Computed values

compound & system & theory & remark & result \\
\hline
hydrogen-terminated silicon (110) with one Si-H bond per top-layer atom & etch step (*Si)(*SiH)2Si• + CHF3(g) → (*Si)(*SiH)2SiF + CHF2(g) (the dangling bond taking F from CHF3), 1.25 nm² cell & r²SCAN+rVV10 & not checked against measurements & reactant adsorption energy (negative if bound) -0.18 eV; relative energy of the separated products (separated reactants = 0) -0.37 eV; ΔE (separated reactants → adsorbed products) -0.51 eV; E_des of the gaseous product 0.15 eV \\
hydroxyl-terminated hexagonal La₂O₃(0001) with a surface OH density of 10.0 nm⁻² & reaction OH* + NH3 → NH2* + H2O (surface group's replacement), 1.20 nm² cell & RPBE//r²SCAN+rVV10 & not checked against measurements & adsorption energy before reaction (negative if bound) -0.07 eV; ΔE_rxn from the separated reactants to the separated products, at the most favourable site found 0.96 eV \\
4H-SiC(0001) terminated by OH at full coverage, one per top Si atom & reaction O-H* + WF6 → O-WF5* + HF (first ligand exchange), 0.98 nm² cell & rev-vdW-DF2//r²SCAN+rVV10 & not checked against measurements; on the hexagonally stacked one of this polytype's two terraces; that state lies past the path's highest saddle & adsorption energy before reaction (negative if bound) -0.02 eV \\
bare Al(111) & reaction InMe3 → InMe2* + Me* (dissociative adsorption), 1.10 nm² cell & RPBE//r²SCAN+rVV10 & not checked against measurements & adsorption energy before reaction (negative if bound) 0.18 eV; ΔE_rxn from the separated reactants to the product -0.22 eV \\
adsorbate-free Ge(100) reconstructed p(2×2) with buckled dimers & reaction Zr(NMe2)4 → Zr(NMe2)3* + NMe2* (dissociative adsorption), 1.28 nm² cell & rev-vdW-DF2//r²SCAN+rVV10 & not checked against measurements & adsorption energy before reaction (negative if bound) -2.41 eV; ΔE_rxn from the separated reactants to the product -1.98 eV; reaction energy at the most stable site found, from separated reactants to product -2.15 eV \\
β-Si3N4(0001) with 6.0 NH2 and 6.0 NH per nm² & reaction N-H* + Mn(iPr-amd)2 → N-Mn(iPr-amd)* + HiPr-amd (first ligand exchange; iPr-amd = N,N'-diisopropylacetamidinato), 1.50 nm² cell & rev-vdW-DF2//r²SCAN+rVV10 & not checked against measurements & adsorption energy before reaction (negative if bound) -0.70 eV; reaction energy after desorption of the gaseous product, relative to the separated reactants 0.35 eV; ΔE_rxn from the separated reactants to the separated products, at the most favourable site found 0.15 eV; ΔE_rxn from the separated reactants to the adsorbed products, prior to desorption -0.41 eV; ΔE_des of the gaseous product 0.76 eV \\
bare monoclinic-phase HfO₂(1̄11) & reaction AlMe2Cl → AlMeCl* + Me* (dissociative adsorption), 1.31 nm² cell & HSE06-D3(BJ)//r²SCAN+rVV10 & not checked against measurements & reactant adsorption energy (negative if bound) -3.06 eV; reaction energy from the separated reactants to the product, at the best site found -2.68 eV \\
LaF₃(0001) surface & ligand transfer F* + Ga(NMe2)3 → NMe2* + GaF(NMe2)2, which hands NMe2 to a top La atom (originally bonded to 9 F), 1.33 nm² cell & rev-vdW-DF2//r²SCAN+rVV10 & not checked against measurements & adsorption energy before reaction (negative if bound) -1.45 eV; ΔEr from isolated reactants to desorbed products 1.16 eV; ΔE_rxn (separated reactants → adsorbed products, before desorption) -0.05 eV; energy change on desorption of the gaseous product 1.21 eV \\